First-principles data

Compound  Symmetry  Functional  Result
CeMnFeB6  Pbam, no. 55  hybrid DFT (HSE06)  calculated band gap 0.00 eV
MnAl2Si  P6_3/mmc, no. 194  DFT (r2SCAN)  calculated band gap 0.00 eV
Fr8Te3  Pm-3m  hybrid DFT (HSE06)  calculated band gap 0.24 eV
LiHgPb2  P4mm, no. 99  DFT (r2SCAN)  ΔE_f -0.16 eV/atom
Fe3Co2Si3  I-42d, no. 122  DFT (r2SCAN)  K_0 251 GPa
AgNOF4  P2_1/c, no. 14  DFT (r2SCAN)  ΔE_f -0.94 eV/atom
Cs2SiP2  Ibam, no. 72  diffusion Monte Carlo on cohesion (with LDA's fixed nodes, against r2SCAN)  ΔE_coh (DMC − DFT) 0.02 eV/atom
CuSc2S4  Fd-3m, no. 227  DFT (r2SCAN)  magnetic moment per atom 0.00 μ_B/atom
BaBiSnF7  P21/c  DFT (r2SCAN)  ΔE_f -3.05 eV/atom
MoNi3As3  Pmm2, no. 25  r2SCAN+rVV10  atomic volume 13.8 Å3/atom
Ba2V2Se5  I4/mmm, no. 139  DFT (r2SCAN)  density ρ 4.18 g/cm3; ΔE vs. competing phases 340 meV/atom; cohesive energy (E_coh) 4.17 eV/atom; density of states at the Fermi energy 0.48 per eV per atom
Rb3Zr2Cl9  P6_3/mmc, no. 194  HSEsol  calculated band gap 1.54 eV